compound  space group  method  bulk modulus [GPa]
Si2BP  I212121  r2SCAN  123
hafnium zirconium nitride HfZr₂N₄  I-42d, tetragonal  r2SCAN  202
intermetallic TaMoCo₆  P-6m2, hexagonal  r2SCAN  220
potassium nickel hydride K₂NiH₅  P4/mmm, tetragonal  r2SCAN  25
magnesium selenite (MgSeO₃)  Pnma, orthorhombic  r²SCAN+rVV10  99
intermetallic Co₂WAl  Fm-3m, cubic  r2SCAN  234
Cr₃AlC₂ MAX phase  -  PBEsol  215
Zr2N2S  P-3m1  r2SCAN  168